DFT results

crystal  symmetry  theory  enthalpy of formation [eV atom⁻¹]
Ge3Te2Se  P3m1  r²SCAN+D4  -0.08